Computed values

HfO₂ (amorphous, 6.7 surface OH per nm²), Hf atom (in Cl2HHfO; bonded to O and 2 Cl, and to 2 O of the surface) of the adsorbed product of the step O-HfCl3* + H2O → O-HfCl2(OH)* + HCl (earlier: HfCl4 binds at O-H and loses Cl as HCl), coverage 0.84 per nm²
functional: r²SCAN ΔSCF on r²SCAN+rVV10 geometries
remark: its lab check passed, but had no case like this; one small patch, and a learned potential made the glass; the product may have lower forms; less sure for a transition metal in a compound
core-level Hf 4f7/2 binding-energy shift (relative to the substrate's own line): 0.74 eV
initial-state part of the Hf 4f7/2 shift (relative to the substrate's own line): 0.31 eV
final-state (screening) part of the Hf 4f7/2 shift (relative to the substrate's own line): 0.43 eV

α-cristobalite SiO2(101) with 4.9 single silanols per nm², Hf atom (in C3H10HfNO2; bonded to 2 O and N, and to 2 O of the surface) of the adsorbed product of the step O-Hf(NEtMe)2(OH)* + H2O → O-Hf(NEtMe)(OH)2* + HNEtMe (earlier: Hf(NEtMe)4 binds at O-H and loses NEtMe as HNEtMe, then H2O replaces the grafted group's NEtMe with OH, releasing HNEtMe), coverage 0.61 per nm²
functional: r²SCAN ΔSCF on r²SCAN+rVV10 geometries
remark: not checked against measurements; the product may have lower forms; less sure for a transition metal in a compound
core-level Hf 4f7/2 binding-energy shift (relative to Hf bonded to 4 N in gaseous Hf(NEtMe)4): 2.03 eV
initial-state part of the Hf 4f7/2 shift (relative to Hf bonded to 4 N in gaseous Hf(NEtMe)4): 2.01 eV
final-state (screening) part of the Hf 4f7/2 shift (relative to Hf bonded to 4 N in gaseous Hf(NEtMe)4): 0.02 eV

β-Si3N4(0001) with 6.0 NH2 and 6.0 NH per nm², Hf atom (in C3H9HfO3; bonded to 3 O, and to 4 N of the surface) of the adsorbed product of the step N-H* + Hf(OMe)4 → N-Hf(OMe)3* + MeOH, coverage 0.67 per nm²
functional: HSE06 ΔSCF on r²SCAN+rVV10 geometries
remark: not checked against measurements; the product may have lower forms; less sure for a transition metal in a compound
core-level Hf 4f7/2 binding-energy shift (relative to Hf bonded to 4 O in gaseous Hf(OMe)4): -2.03 eV